First-principles data

When HfZr2TiO8 [P-42m] is calculated with PBEsol (remark: doubtful), the hole mass (harmonic mean over directions) is 2.268 m_e.
We ran PBEsol on a two-dimensional (2D) nanosheet of MoTe₂ and found that its calculated band gap is 1.21 eV.
We ran PET-OMat-S (machine-learned potential) on Ti₂CoCu [Pm] and found that its lowest optical phonon at the zone centre (negative if imaginary) is 107.6 cm⁻¹.
When RbCuTiN₂ [P-4m2] ((110) in-plane biaxial strain of +0.8%) is calculated with PET-OMat-S+D3(BJ) (machine-learned potential), the energy relative to the unstrained cell is 1.261 meV/atom and the mean in-plane stress, positive in tension is 1.483 GPa.
When ZrSnS₂Se₂ [Pm] ((100) in-plane biaxial strain of +2.4%) is calculated with LDA, the volume is 23.6 Å³ per atom.
When WCu [P4/mmm] ((001) in-plane biaxial strain of -2%) is calculated with r2SCAN, the density of states within about 0.2 eV of the Fermi level is 0.671 states/eV per atom and the mean Fermi velocity is 5.568 10⁵ m/s.
When wurtzite LiI (-2.25% biaxial strain in (0001), no Poisson relaxation) is calculated with PBEsol, the electron effective mass is 0.33 electron masses.
We ran LDA on a two-dimensional (2D) nanosheet of NbSe₂ (under an in-plane biaxial strain of +0.75%) (remark: without LO-TO splitting) and found that its highest zone-center phonon is 289 cm⁻¹.
When a two-dimensional (2D) nanosheet of TlI is calculated with WC, the hole mass (harmonic mean over directions) is 0.336 m_e.
We ran PBEsol on BaSrHfNbO₆ [P4/nmm] and found that its density of states within about 0.4 eV of the Fermi level is 0.231 states/eV per atom.
We ran PBEsol on La2FeAlO6 [I4/m] (remark: doubtful) and found that its formation energy is -2.94 eV per atom.
We ran PBE on LiCaAlAs₂ [Pmmm] and found that its formation energy is -0.27 eV per atom.